DFT results

With r2SCAN+U, we obtain for the (100) surface of monoclinic Cr1 O9 V3 in C2/c, #15 (terminated by half a plane of Cr over O) a μ$_{loc}$ (topmost Cr atoms) of 2.10 Bohr magnetons.
Calculations on the (011) surface of triclinic C$_{7}$H$_{6}$CuMo$_{2}$N$_{4}$O$_{7}$ in P$\bar{1}$, #2 (terminated by O (out of OH$_{2}$) over 2 H (out of OH$_{2}$) and N) with r2SCAN+rVV10 yield a μ$_{loc}$ (topmost Cu atoms) of 0.60 Bohr magnetons.